Computed values

[r2SCAN meta-GGA] Sc₄PtCu₂Ga(101̄0) surface in R3̄m, 4.0 Å film: computed E_gap = 0.00 eV
[r2SCAN+D3(BJ)-ATM] La₄CSe₃ in P2/c, neutral La vacancy (next to 2 C and 4 Se), 32-atom cell: density of states N(E) averaged over approximately E_F ± 0.4 eV = 0.319 states/eV per atom
[GGA-PBEsol] MgZn₃Cd₆S₂Te₈ in P1 (remark: doubtful: it relaxed to a cell whose proportions differ from the given one's by over 8%): CBM effective mass = 0.08 m₀
[r2SCAN meta-GGA] Mg₁₀LaPd₂ in P1̄, neutral Pd vacancy, 26-atom cell: density of states N(E) averaged over approximately E_F ± 0.4 eV = 0.526 states/eV per atom
[rev-vdW-DF2] RhPtCuAl in F-43m, Ag substituting for Cu, 1 in 8: density of states N(E) averaged over approximately E_F ± 0.4 eV = 0.422 states/eV per atom
[PET-OMAD-S (machine-learned potential)] Pd₅HgSe in P4/mmm, Se-site Cl, 1 in 4: substitution energy E_sub = 1.89 eV
[GGA-PBEsol] GdSi(0 1 0) surface in Pnma, 3.8 Å film: electron affinity = 2.98 eV
[N12] Cd3Hg2ZnSe6 in Pm, Sb substituting for Se (site 5 of 6), 1 in 12 (remark: doubtful: the moment doesn't fit the electron count, so bands are partly filled on this k-mesh): total spin moment m_s of the cell = 0.629 μB, max. atomic spin moment m_s = 0.111 μB
[GGA-PBEsol] L10 CoPt, Co-site As, 1 in 16 (remark: doubtful): total spin moment m_s of the cell = 33.15 μB
[r2SCAN meta-GGA] rutile VO₂(1 1 0) surface, 6.4 Å film: electron work function = 5.54 eV; vs expt.: VO2 (P21/c): work function = 4.81 eV
[v2-sregTM] HfZr₃WC₅ in R3m, neutral Hf antisite on the Zr site (site 2 of 3), 30-atom cell (remark: doubtful: the cells may differ in a second way, such as a distortion that only some of them made, so their differences needn't come from the stated change): density of states N(E) averaged over approximately E_F ± 0.4 eV = 0.206 states/eV per atom
[r2SCAN+D3(BJ)] CdI₂ in P3̄m1: a = 4.257 Å
[rMS-RPBEl] Ti₅Mo₃Al₄N₄ in P3m1: density of states N(E) averaged over approximately E_F ± 0.4 eV = 0.525 states/eV per atom
[r2SCAN meta-GGA] Au₄In₄SnBi₃ in Pm: enthalpy of formation = -0.14 eV per atom
[GGA-PBEsol] SrGeV2O8 in C2/m: average volume per atom = 13.8 Å3/atom
[mBEEF] VNi₂Zn(1 1 0) surface in P4/mmm, 9.0 Å film (remark: doubtful: it includes the strain energy of another functional's geometry): surface energy per unit area = 2.24 J/m²
[SevenNet-l3i5 (machine-learned potential)] NiPtTe₁₀ in C2/m: enthalpy of formation = -0.13 eV per atom
[rSCAN] Mg₂LaSi₂ in I4/mmm, Si-site As, 4.17% As: density of states N(E) averaged over approximately E_F ± 0.4 eV = 0.393 states/eV per atom
[GGA-PBEsol] InBi in P4/nmm, In-site Al, 1 in 16: substitution energy E_sub = 0.35 eV
[mBEEF] Mo₃WOs₂Te₈ in P1: hole eff. mass (directional harmonic avg.) = 0.511 m₀
[mBEEF] Sc₆Au₅Ag, film with its surfaces parallel to the (010) planes, about 7 Å thick ({110} on the underlying cubic axes), with Li for the outermost Au: electron work function = 3.71 eV
[HISS] La₄Y₄BiSb₃ in I4mm: density of states N(E) averaged over approximately E_F ± 0.4 eV = 0.618 states/eV per atom, enthalpy of mixing ΔH_mix from the P4/nmm end members LaYBi and LaYSb = 1.189 meV per atom
[r2SCAN meta-GGA] InGa₂P₂Sb in Cm, neutral Sb antisite on the In site, 36-atom cell, from the pure elements: formation energy = 2.18 eV
[HSE06 hybrid DFT] ZrTi₂AgN in P4/mmm, Zr-site Hf, 12.5% Hf: density of states N(E) averaged over approximately E_F ± 0.4 eV = 0.512 states/eV per atom